[HSE06-D3(BJ)//r2SCAN+rVV10] methylated a-SiO2 slab modeling SiOCH, bearing 2.8 Si-CH3 groups and 1.4 OH groups per nm², GeCl4 adsorbed, 1.45 nm² surface unit cell (remark: not checked against measurements; one patch of a glass that a learned potential made; the slab may have a lower form): energy change on adsorption of the intact molecule (negative if bound) = -0.61 eV